{"compound": "MoCo2Ti", "space_group": "I-4m2", "system": "pressurized to 10 GPa", "method": "LDA", "remark": "doubtful: it includes the strain energy of another functional's geometry", "enthalpy relative to the I4/mmm structure [meV/atom]": 67.69}
{"compound": "HgI (mercury(I) iodide)", "space_group": "P63mc", "system": "pressurized to 0.5 GPa", "method": "rev-vdW-DF2", "enthalpy relative to the I4/mmm structure [meV/atom]": 272.0}